First-principles data

Within transition-state theory on PBE0-D3(BJ), the gas-phase reaction TiCp2Cl2 + H2O → TiCpCl2(OH) + CpH (remark: not checked against measurements; the barrier from the reactants' complex may be much higher) is found to have a log10 of the rate per molecule in s⁻¹ under 100 Pa of the co-reactant (200 °C) of -6.8, a log10 of the rate per molecule in s⁻¹ under 100 Pa of the co-reactant (300 °C) of -5.1 and a log10 of the rate per molecule in s⁻¹ under 100 Pa of the co-reactant (400 °C) of -3.9.